Computed values

We ran GGA-PBEsol on CaMg2Cu2 (Cmc2_1) (remark: doubtful) and found that its density of electronic states g(E) within roughly 0.2 eV on either side of the Fermi level is 0.476 states/eV per atom.
When a (0001) film of Cu2Sn3 (about 13 Å thick, with In for the outermost Sn) is calculated with GGA-PBEsol (remark: doubtful), the density of electronic states g(E) within roughly 0.2 eV on either side of the Fermi level is 0.428 states/eV per atom.
We ran LDA on the Zr5Zn4Ga(110) surface (P4/mmm) (film thickness 8.7 Å) and found that its density of electronic states g(E) within roughly 0.2 eV on either side of the Fermi level is 0.927 states/eV per atom.
When the Hf3Rh2NiGa3(10-10) surface (P-62m) (film thickness 6.1 Å) is calculated with SOGGA (remark: doubtful), the density of electronic states g(E) within roughly 0.2 eV on either side of the Fermi level is 0.993 states/eV per atom.
We ran r2SCAN+SOC on the HfRuSb(110) surface (F-43m) (film thickness 13.2 Å) and found that its density of electronic states g(E) within roughly 0.2 eV on either side of the Fermi level is 0.894 states/eV per atom.
When the (10-10) surface of Ni6Cu3Sn2Sb (P-3m1) (7.2 Å film) is calculated with HSE (remark: doubtful), the density of electronic states g(E) within roughly 0.2 eV on either side of the Fermi level is 0.451 states/eV per atom.
We ran GGA-PBEsol on the Mg2Rh(001) surface (Cmcm) (film thickness 13.4 Å) and found that its density of electronic states g(E) within roughly 0.2 eV on either side of the Fermi level is 0.367 states/eV per atom.
We ran optB88-vdW on the HfTiCu(100) surface (P4/nmm) (film thickness 7.6 Å) and found that its density of electronic states g(E) within roughly 0.2 eV on either side of the Fermi level is 1.188 states/eV per atom.
When Mg6PtAg2 (P-3m1) is calculated with r²SCAN, the density of electronic states g(E) within roughly 0.2 eV on either side of the Fermi level is 0.277 states/eV per atom.
When the (110) surface of MgTiCuIn (P4mm) (8.5 Å film) is calculated with GGA-PBEsol, the density of electronic states g(E) within roughly 0.2 eV on either side of the Fermi level is 0.937 states/eV per atom.
We ran N12 on the Ba2Au6ZnGa(11-20) surface (R-3m) (film thickness 10.3 Å) (remark: doubtful) and found that its density of electronic states g(E) within roughly 0.2 eV on either side of the Fermi level is 0.417 states/eV per atom.
We ran r2SCAN+D4 on the SrAg3Ga2(110) surface (C2/m) (film thickness 4.1 Å) and found that its density of electronic states g(E) within roughly 0.2 eV on either side of the Fermi level is 0.559 states/eV per atom.